the Bethe-Salpeter equation for an X-ray absorption spectrum (on r2SCAN's bands) run on monoclinic Ca2Cl2O2 [C2/m] finished: Bethe–Salpeter O 1s photoabsorption cross section at the lowest-energy peak = 5.49 Mb